First-principles data

Within G0W0 from r2SCAN + r2SCAN+rVV10 relaxation energies, Sn substituting for Te (SnTe) in ZnTe (remark: spin-orbit coupling matters here, and is left out; not converged with the cell's size; not checked against measurements) is found to have a transition level above valence band (-1/-2) of 1.65 eV.
Within HSE06, a regular C-C bond with added H near the interface of SiO2 on the polar faces of 4H-SiC (model 4) (1.1 Å into the 4H-SiC from interface 1, the Si face, (0001), of 4H-SiC against SiO2) (remark: one site in one model; the passivant doesn't stay bonded at the defect) is found to have a net spin moment (charge state +1) of 0.00 μB, a length of the H atom's shortest bond, to O (charge state +1) of 1.002 Å and an intrinsic atomic orbital (IAO) charge of the H atom (charge state +1) of 0.41 e.
The complex formed by substitutional Mo and a Rh vacancy (MoRh–VRh) in Rh (lowest-energy state along the hop path) was studied in PBEsol (remark: this method missed its lab check), where its lowest principal value of the elastic dipole (positive if it expands the crystal) equals -6.1 eV, its middle principal value of the elastic dipole (positive if it expands the crystal) equals -6.1 eV and its highest principal value of the elastic dipole (positive if it expands the crystal) equals -5.8 eV.
the gas-phase dissociation HfCp(NH2)3 → HfCp(NH2)2 + NH2 was studied in PBE0-D3(BJ)//ωB97X-D3(BJ) (remark: not checked against measurements), where its bond dissociation energy at 0 K equals 4.23 eV.
An In atom (bonded to 5 O; 2.91 Å from the defect) at an O vacancy holding two H (charge 0; as two H on metals; the missing O was bonded to 3 In and 1 Zn; nearest metals Zn at 1.9 Å, In at 2.1 Å, In at 2.2 Å, In at 2.7 Å and Zn at 3.2 Å) in amorphous indium zinc oxide with an atomic In:Zn ratio of 1:1 was studied in HSE06 on r2SCAN geometries (remark: such values missed their lab check, which had only other elements; a learned potential made the glass), where its quadrupole coupling C_Q of ¹¹⁵In equals 220 MHz.
Mg/Ta co-substituted wurtzite AlN with cation-site fractions of 25% Mg and 12.5% Ta (biaxially strained (0%) (0001) film, single Al30Mg12Ta6N48 SQS, coherent polarization reversal through the layered hexagonal phase) was studied in HSE06 on r2SCAN+rVV10 geometries (remark: not checked against measurements), where its switching barrier equals 228.9 meV per formula unit.
A surface Co atom (bonded to 6 Si, and to C and Al of the adsorbate; level with the adsorbate-free surface's top heavy atom) beside intact adsorbed AlEt3 on clean CoSi2(111) surface with Si–Co–Si trilayer termination (adsorbate coverage of 0.91 per nm²) was studied in r2SCAN+rVV10 (remark: at best metastable, as a reacted form is lower), where its shortest bond length Co-Si equals 2.25 Å, its longest bond length Co-Si equals 2.52 Å, its bond length Co-C (to the adsorbate) equals 2.17 Å and its bond length Co-Al (to the adsorbate) equals 2.57 Å.
Within optB88-vdW//r2SCAN+rVV10, the reaction N-H* + HfCp(NMe2)3 → N-Hf(C5H5)(NMe2)2* + HNMe2 (HfCp(NMe2)3 = (cyclopentadienyl)tris(dimethylamido)hafnium) at a full inhibitor layer of butylamine (bound by BuNH2 → C4H11N*; 1.7 per nm²), less one molecule per cell, on amorphous Si3N4 with surface densities of 4.3 NH2 and 4.3 NH per nm² (A = 1.16 nm² per cell) (remark: not checked against measurements; a spectator ligand has slipped on or left its metal; its edge-sharing tetrahedra may be unusually reactive; one patch of a glass that a learned potential made; the slab has a lower form) is found to have a reaction energy (from the separated reactants to the adsorbed products) of -1.20 eV.